compound	space group	case	method	remark	result
one Co atom on free-standing monolayer h-BN with a single B vacancy, at 6% biaxial tension	-	-	RPBE on r2SCAN+rVV10 geometries	the same calculation in r2SCAN+rVV10 missed its lab check	binding energy (at its deepest site, against the free atom, positive if bound) 8.02 eV; energy relative to an adatom on the pristine sheet (at its deepest site) -7.75 eV
one Cu atom on free-standing graphene with a divacancy rebuilt as three pentagons and three heptagons	-	-	RPBE on r2SCAN+rVV10 geometries	the same calculation in r2SCAN+rVV10 missed its lab check	binding energy (at its deepest site, against the free atom, positive if bound) 0.80 eV; energy relative to the free atom (at the transition state for passing through) 3.08 eV; energy relative to an adatom on the pristine sheet (at its deepest site) -0.90 eV; energy relative to an adatom on the pristine sheet (at the transition state for passing through) 2.98 eV
Pd adatom on free-standing single-layer 1H-MoS2 under 6% biaxial tensile strain, with one S vacancy in the top face and one in the bottom face as close as possible	-	-	rev-vdW-DF2 on r2SCAN+rVV10 geometries	the same calculation in r2SCAN+rVV10 missed its lab check	binding energy (at its deepest site, against the free atom, positive if bound) 4.40 eV; energy relative to the free atom (at the transition state for passing through) -4.03 eV; energy relative to an adatom on the pristine sheet (at its deepest site) -1.72 eV; energy relative to an adatom on the pristine sheet (at the transition state for passing through) -1.35 eV
one Li atom on free-standing pristine monolayer 1T-HfS2	-	-	HSE06+rVV10 on r2SCAN+rVV10 geometries	the same calculation in r2SCAN+rVV10 missed its lab check	binding energy (at its deepest site, against the free atom, positive if bound) 2.75 eV
one Ir atom on free-standing pristine graphene, at 2% biaxial tension	-	-	RPBE on r2SCAN+rVV10 geometries	the same calculation in r2SCAN+rVV10 missed its lab check	binding energy (at its deepest site, against the free atom, positive if bound) 0.77 eV; energy relative to the free atom (at the transition state for passing through) 5.92 eV
copper	Fm-3m	H_i–H_i defect pair, 108-site supercell, pair separation 3.59 Å, 1 common host neighbor, each H coordinated by 6 Cu	PBEsol on rescaled r2SCAN geometries	not checked against measurements	binding energy (positive if they attract) -0.041 eV
single Mg atom on free-standing graphene with an N-doped divacancy (4 rim C atoms replaced by N)	-	-	rev-vdW-DF2 on r2SCAN+rVV10 geometries	the same calculation in r2SCAN+rVV10 missed its lab check	binding energy (at its deepest site, against the free atom, positive if bound) 5.45 eV; energy relative to an adatom on the pristine sheet (at its deepest site) -5.30 eV
one Sb atom on suspended single-layer 1H-WSe2 with a pair of neighbouring V_Se in the upper face	-	-	r2SCAN+rVV10	this method missed its lab check	binding energy (at its deepest site, against the free atom, positive if bound) 3.39 eV; energy relative to the free atom (at the transition state for passing through) 2.24 eV; energy relative to bulk Sb (at its deepest site) -0.60 eV; energy relative to bulk Sb (at the transition state for passing through) 5.03 eV; energy relative to an adatom on the pristine sheet (at its deepest site) -3.14 eV; energy relative to an adatom on the pristine sheet (at the transition state for passing through) 2.49 eV